Computed values

r2SCAN meta-GGA gives PdPt2Cu6 (R-3m) a Bader volume averaged over Pd sites of 15.4 Å^3, a Bader volume averaged over Pt sites of 17.7 Å^3 and a Bader volume averaged over Cu sites of 10.9 Å^3.
r2SCAN+rVV10 gives YOAt (P4/nmm) a Bader volume averaged over Y sites of 14.0 Å^3, a Bader volume averaged over O sites of 13.3 Å^3 and a Bader volume averaged over At sites of 47.2 Å^3.
r2SCAN meta-GGA gives MgHfIrPt (F-43m) a Bader volume averaged over Mg sites of 5.1 Å^3, a Bader volume averaged over Hf sites of 12.2 Å^3, a Bader volume averaged over Ir sites of 24.8 Å^3 and a Bader volume averaged over Pt sites of 24.0 Å^3.
r2SCAN meta-GGA predicts that Al$_{5}$Mn$_{24}$ (I$\bar{4}$3m) has a Bader volume averaged over Mn sites of 14.0 Å^3 and a Bader volume averaged over Al sites of 11.4 Å^3.